Simulation summary

Crystal; Space group; System; Method; Remark; Result
Mn3SnO8; P63mc; -; r2SCAN+U and HSE06; signs depend on the cell's orientation; "piezoelectric strain tensor component d15 3.6 pC/N; piezoelectric strain tensor component d31 1.3 pC/N; piezoelectric strain tensor component d33 -2.1 pC/N"
tetragonal La2Pd2O5; P4_2/m; temp. 300 K; r2SCAN; -; "κ_lat (a axis) 7.5 W/m·K; LTC along the b-axis 7.5 W/m·K; phonon thermal conductivity parallel to c 10 W/m·K"
orthorhombic BaCaMgSbAs; Cmc2_1; temp. 300 K; r2SCAN+rVV10; -; "third-order force as a percentage of the second-order force for classical thermal displacements 18; Γ_4ph as a percentage of Γ_total for heat-carrying phonons 6; coherences' conductivity κ_C as a percentage of total lattice thermal conductivity 4"
monoclinic Sr2VO4; P2_1/c; -; r2SCAN+U; -; "root-mean-square displacement of strontium atoms along a at 298 K 0.091 angstrom; rms displacement of Sr along the b axis at 298 K 0.085 angstrom; root-mean-square displacement of strontium along the c axis at 298 K 0.091 angstrom; root-mean-square displacement of vanadium atoms along a at 298 K 0.073 angstrom; rms displacement of V along the b axis at 298 K 0.072 angstrom; root-mean-square displacement of vanadium along the c axis at 298 K 0.078 angstrom"